Simulation summary

## AlH2Cl_ad → AlH2_ad + Cl_ad on Al-terminated γ-TiAl (110)
harmonic transition-state theory on r²SCAN+rVV10//rev-vdW-DF2 results
remark: the same calculation in rev-vdW-DF2 missed its lab check on barriers; the slab's lower magnetic state isn't used
log10(k_rev/s⁻¹) at 300 °C, per site at unit coverages: 11.6
log10 of the reactive sticking probability at 300 °C: 0.0

## ion-pair production in the gas phase (e + HfHCl → HfH⁺ + Cl⁻ + e)
r²SCAN-D4//ωB97X-D3(BJ) results
remark: not checked against measurements
thermodynamic energy threshold E_thr at 0 K: 8.53 eV

## reaction Ti(N(CH3)2)(Cp)* → Ti(N(CH3)2)* + (Cp)* on N/Ti-terminated TiN(100)
r²SCAN+rVV10//rev-vdW-DF2 results
remark: the same calculation in rev-vdW-DF2 missed its lab check
activation energy (Ea) relative to the adsorbed reactant state: 2.59 eV

## gaseous IrBr2, name: iridium dibromide
ωB97M-V//ωB97X-D3(BJ) results
lowest-energy spin multiplicity: 4